Simulation summary

Formula; Symmetry; System; Method; Remark; Result
rhombohedral lanthanum aluminate; -; Va_O–Ca_La pair; r2SCAN meta-GGA; a level of Ca_La–v_O may be missing; "E_bind (isolated defects minus complex) for (Ca_La-Va_O) (q = +1) from Ca_La (q = -1) + Va_O (q = +2) 0.42 eV; E_bind (isolated defects minus complex) for (Ca_La-Va_O) (q = 0) from Ca_La (q = -1) + Va_O (q = +1) 0.14 eV; E_bind (isolated defects minus complex) for (Ca_La-Va_O) (q = -1) from Ca_La (q = -1) + Va_O (q = 0) -0.09 eV"
monoclinic zirconia; No. 14; Ga_Zr–Ga_Zr pair; r2SCAN meta-GGA; -; E_bind (isolated defects minus complex) for (Ga_Zr-Ga_Zr) (q = -2) from Ga_Zr (q = -1) + Ga_Zr (q = -1) 0.00 eV
alpha-Al2O3; R-3c; Cl on O's site next to La on Al's site; HSE06 hybrid DFT; -; "E_bind (isolated defects minus complex) for (Cl_O-La_Al) (q = +2) from Cl_O (q = +1) + La_Al (q = +1) 0.48 eV; E_bind (isolated defects minus complex) for (Cl_O-La_Al) (q = +1) from Cl_O (q = +1) + La_Al (q = 0) 0.68 eV"
beta-gallium oxide; -; Va_O–Ge_Ga pair; HSE06 hybrid DFT; -; E_bind (isolated defects minus complex) for (Ge_Ga-Va_O) (q = -1) from Ge_Ga (q = +1) + Va_O (q = 0) + 2 e⁻ 0.45 eV
baddeleyite-type hafnium oxide; -; Oᵢ–Nb_Hf pair; HSE06 hybrid DFT; the host may rearrange around Nb_Hf–O_i(-3); E_bind (isolated defects minus complex) for n-type limit, EF = Ec -0.07 eV
diamond-cubic germanium; No. 227; Ga_Ge–Ga_Ge pair; HSE06 hybrid DFT; -; "E_bind (isolated defects minus complex) for (Ga_Ge-Ga_Ge) (q = 0) from Ga_Ge (q = -1) + Ga_Ge (q = -1) + 2 h⁺ -0.27 eV; E_bind (isolated defects minus complex) for (Ga_Ge-Ga_Ge) (q = -1) from Ga_Ge (q = -1) + Ga_Ge (q = -1) + h⁺ -0.32 eV"
zirconium silicate; No. 141; F_O–F_O pair; HSE06 hybrid DFT; -; E_bind (isolated defects minus complex) for (F_O-F_O) (q = +2) from F_O (q = +1) + F_O (q = +1) -0.25 eV
disilicon dinitride oxide; No. 36; O_N–C_N pair; r2SCAN meta-GGA; -; "E_bind (isolated defects minus complex) for (C_N-O_N) (q = +1) from C_N (q = 0) + O_N (q = +1) 0.12 eV; E_bind (isolated defects minus complex) for (C_N-O_N) (q = -2) from C_N (q = -1) + O_N (q = -1) -0.34 eV"
α-tin monoxide; No. 129; Hᵢ–F_O pair; HSE06 hybrid DFT; -; "E_bind (isolated defects minus complex) for EF = Ev + Eg/2 0.06 eV; E_bind (isolated defects minus complex) for n-type limit, EF = Ec 0.71 eV; E_bind (isolated defects minus complex) for neutral pair from neutral constituents 0.71 eV"
diamond (carbon); -; As_C–As_C pair; r2SCAN meta-GGA; -; E_bind (isolated defects minus complex) for (As_C-As_C) (q = +2) from As_C (q = +1) + As_C (q = +1) -3.18 eV
2H-WSe2; P63/mmc; P on Se's site next to Re on W's site; HSE06 hybrid DFT; the donor level of Re_W is probably too deep; E_bind (isolated defects minus complex) for n-type limit, EF = Ec 0.17 eV
2H-tungsten disulfide; -; Hᵢ–Nb_W pair; HSE06 hybrid DFT; -; E_bind (isolated defects minus complex) for n-type limit, EF = Ec -0.09 eV
c-silicon; -; Hᵢ–Fᵢ pair; r2SCAN meta-GGA; -; E_bind (isolated defects minus complex) for (Fᵢ-Hᵢ) (q = 0) from Fᵢ (q = +1) + Hᵢ (q = -1) 1.73 eV
low quartz (silica); -; C_O–Al_Si pair; r2SCAN meta-GGA; "Al_Si–C_O(-3) is lower with its parts further apart; Al_Si–C_O(-3) may not be converged"; E_bind (isolated defects minus complex) for (Al_Si-C_O) (q = -3) from Al_Si (q = -1) + C_O (q = -2) -2.21 eV